Within B3LYP-D4/C-PCM, the second transition state in the aqueous cleavage of the Si-F bond of Si(OH)3-F by acid hydrolysis with H3O⁺ (no further explicit waters, etchant at 1 mol/L, associative path; at this point: Si-F breaks and H transfer) is found to have a Si-F distance (bond to the leaving group) of 2.054 Å and a magnitude of the imaginary frequency of 1074 cm-1.
Within ωB97M-V/SMD//B3LYP-D4 with no outer waters, [AsO₂(C₂O₄)]³⁻ in aqueous solution (trigonal pyramidal, singlet, ligand bound by 1 carboxyl O; ligand, in any protonation state: oxalate) is found to have a Wiberg bond order from As to the ligand's carboxyl O of 0.26, a lowest Wiberg bond order from As to oxo of 1.12 and a highest Wiberg bond order from As to oxo of 1.13.